D022 TaAl₃ (I4/mmm) (under uniaxial strain of +2% in the [001] direction, other dimensions fixed) was studied in EAM (force field), where its wavenumber of the lowest-lying optical phonon at the Brillouin zone centre (negative if imaginary) equals 104.2 cm^-1.
rhombohedral lithium lead oxide (Li₈PbO₆) (R-3) was studied in r2SCAN meta-GGA (remark: doubtful: it includes the strain energy of another functional's geometry), where its heat of formation equals -1.91 eV per atom.
trigonal ordered Cd₀.₂₅Zn₀.₇₅S₀.₅Se₀.₅ (P3m1) (-3.6% (0001) biaxial strain) was studied in DFT-LDA (remark: doubtful: the gap is so narrow that the bands may be inverted), where its hole eff. mass (directional harmonic avg.) equals 0.215 m_e.
cubic titanium platinum silicide (TiPtSi) (F-43m) was studied in DFT (PBE), where its lattice constant a equals 5.897 Å, its theoretical density equals 8.781 g/cc and its ⟨dNN⟩ equals 2.553 Å.
Within DFT-LDA, orthorhombic ordered Sn₀.₂₅Si₀.₇₅ (Cmcm) is found to have a compression modulus of 80 GPa.
orthorhombic tantalum vanadium carbide (Ta₅VC₆) (Pmmm) was studied in PET-MAD-S 1.6 (machine-learned potential), where its Hill shear modulus equals 152.2 GPa and its VRH Young's modulus equals 380.7 GPa.
Within DFT (PBEsol), monoclinic ordered In₀.₂₅Ga₀.₂₅Al₀.₅N (Pm) is found to have a static dielectric constant ε0 of 10.1.
Within revPBE, trigonal ordered Ga₀.₅In₀.₅N (P3m1) is found to have a volume per atom of 14.3 A^3/atom.
T′-La₄Ni₃O₈ (-1% (001) biaxial strain) was studied in revPBE, where its spin polarisation of the electronic states near the Fermi level equals -37.68 % and its maximum site-projected spin moment equals 0.521 Bohr magnetons.
trigonal HfSiC₂ (P3m1) (-1.5% (11-20) biaxial strain) was studied in DFT (PBE), where its volume per atom equals 13.0 A^3/atom.
tetragonal yttrium gallium aluminum nitride (YGa₂AlN₄) (P-42m) was studied in PET-OMat-S (machine-learned potential), where its elastic constant C44 equals 72.79 GPa.
Within rVV10, Mg3GeO4 (Cm) is found to have a volume per atom of 11.2 A^3/atom.
orthorhombic Pb₃SSe₂ (Immm) was studied in HSE06 hybrid DFT, where its calculated direct band gap equals 0.638 eV.
Within r2SCAN meta-GGA, a sheet of Hf2TiSe6 is found to have an ionisation energy of 5.52 eV.
rhombohedral Mn₃TeO₆ (R3) was studied in DFT (PBEsol), where its heat of formation equals -1.31 eV per atom.
Within r2SCAN meta-GGA, cubic sodium bismuth niobium oxide (NaBiNb₂O₆) (Fm-3m) is found to have a density of states within about 0.2 eV of the Fermi energy of 0.342 states/eV per atom.
hcp Pd was studied in DFT (PBEsol), where its density of states within about 0.2 eV of the Fermi energy equals 2.314 states/eV per atom and its average Fermi velocity equals 2.323 10⁵ m/s.
Within DFT (PBE), monoclinic barium tin ruthenium oxide (Ba₂SnRuO₆) (C2/m) is found to have a volume per atom of 14.3 A^3/atom.
Within DFT (PBEsol), Ge2Sn2S3Se (Pm) (at 2 GPa) is found to have a maximum first-shell S–neighbour separation r_max of 2.999 Å and a dilatation ΔV/V of -4.022 %.
orthorhombic ordered PbS₀.₅Se₀.₂₅Te₀.₂₅ (Cmmm) (uniaxial [010] strain of +1%) was studied in PET-OMat-S (machine-learned potential), where its volume per atom equals 30.2 A^3/atom.
Within DFT-LDA, trigonal ordered Zn₀.₈₇₅Hg₀.₁₂₅S (P3m1) is found to have a hole eff. mass (directional harmonic avg.) of 0.402 m_e.
MgSn3O4 (P4mm) was studied in SCAN, where its electron band mass equals 0.48 m_e.
Within DFT (PBE), trigonal GeSiCSn (P3m1) (at 16 GPa) is found to have a volume per atom of 16.5 A^3/atom.
Y2CoC4 (Ibam) was studied in DFT (PBE), where its magnetization M equals 0.06 μ_B/atom.
tetragonal intermetallic Ti₂CuAl (P4/mmm) (+5.4% shear, axes [001] and [110]) was studied in DFT-LDA, where its density of states within about 0.2 eV of the Fermi energy equals 1.002 states/eV per atom.
trigonal SiSe₂ (P3₁21) (+1% (0001) biaxial strain) was studied in PBE0, where its calculated direct band gap equals 3.303 eV.
rhombohedral ordered Mg₀.₄Zn₀.₆O (R3m) (-2.4% (0001) biaxial strain) was studied in DFT (PBE), where its volume per atom equals 11.9 A^3/atom.
Within DFT-LDA, MgV2O6 (C2/m) is found to have a hole eff. mass (directional harmonic avg.) of 3.318 m_e.
trigonal Li₂BaMgAsPO₈ (P3) was studied in HSE06 hybrid DFT, where its calculated band gap equals 6.30 eV.
Al2NP (R3m) (-2.25% uniaxial strain along [0001]) was studied in DFT-LDA, where its volume per atom equals 14.5 A^3/atom.
Within PET-OMAD-S (machine-learned potential), HgZnSiTe4 (I-4) (remark: without LO-TO splitting) is found to have a highest phonon wavenumber at q = 0 (without LO–TO splitting) of 354 cm^-1.
monoclinic Ge₄N₄OS (Cm) (under uniaxial strain of +2% in the [010] direction, other dimensions fixed) was studied in PBE+D3 (remark: doubtful), where its hole eff. mass (directional harmonic avg.) equals 2.067 m_e.